Task: estimate the r2SCAN ΔSCF on r2SCAN+rVV10 geometries result for an O atom (in Cl2MoO2; bonded to Mo, and to Si of the surface) of reacted MoO2Cl2 (inserted into a surface Si-Si bond) on Si(100)(2×1) with 0.5 ML OH and 0.5 ML H paired on each dimer, with OH confined to one side of the row (surface coverage 0.85 nm⁻²) (remark: not checked against measurements; other products may be lower).
Answer: initial-state contribution to the O 1s core-level shift relative to O bonded to Mo in gas-phase MoO2Cl2 -0.56 eV

Task: estimate the r2SCAN ΔSCF on r2SCAN+rVV10 geometries result for an O atom (bonded to C, and to Al of the surface) of intact adsorbed HCHO on a-Al2O3 functionalized with OH at 7.2 groups/nm² (surface coverage 0.90 nm⁻²) (remark: one small patch, and a learned potential made the glass; the surface is metastable, as it has a lower form; at best metastable, as a reacted form is lower).
Answer: O 1s BE shift from the substrate line (initial-state part only) 2.94 eV